otherwise H-covered Si(110), reaction PH3(g) → PH2* + H* (dissociative adsorption) at two top atoms that surface each other across a trough (bare Si and bare Si), 1.25 nm² cell by r2SCAN+rVV10 => bond distance of the new P-Si bond in the product state 2.28 angstrom, bond distance of the new H-Si bond in the product state 1.49 angstrom